Simulation summary

suspended 6-cation-layer-thick TiO$_2$ membrane cut parallel to the (101) plane of anatase (I41/amd), 2×1 cell, bare, doped with 1 N for O and 1 F for O per 39 Å² cell, dopants in the outermost cation layer | LDA on r2SCAN+rVV10 geometries (remark: the same calculation in r2SCAN+rVV10 missed its lab check) | E$_{seg}$ relative to the film center (negative favors segregation) -0.363 eV per N